DFT results

Compound; Space group; Functional; Remark; Formation energy per atom [eV/atom]
GaIn2AsPSb; Cm, #8; r²SCAN; -; -0.3
Y2Sc3In2N7 (yttrium scandium indium nitride); R3m, #160; vdW-DF3-opt2; doubtful: it includes the strain energy of another functional's geometry; -1.4
CrBaSO; P21/m, #11; HSE06; -; -1.9
GaAlIn2Sb4 (gallium aluminum indium antimonide); Cm, #8; HSE06; -; -0.2
CdBiS2I; C2/m; HSE06; -; -0.6
MgCu2Zn2O5 (magnesium copper zinc oxide); R3m, #160; SevenNet-l3i5 (machine-learned potential); -; -1.2
Hf3Ni2Ga intermetallic; P4/mmm, #123; WC; doubtful: it includes the strain energy of another functional's geometry; -0.4
YSn2N3 (yttrium tin nitride); I4/mmm, #139; PET-MAD-S 1.6 (machine-learned potential); -; -0.3
Li2BaS2 (lithium barium sulfide); I4/mmm, #139; PET-OMat-S (machine-learned potential); -; -1.6
CaLa2ZrO6 (calcium lanthanum zirconium oxide); R-3, #148; PBEsol; -; -3.4
BeCdPb2Bi4 intermetallic; I-4, #82; HSE06; -; 0.2
BeCuAgGeTe4; I-4; MACE-MPA-0 (machine-learned potential); -; -0.2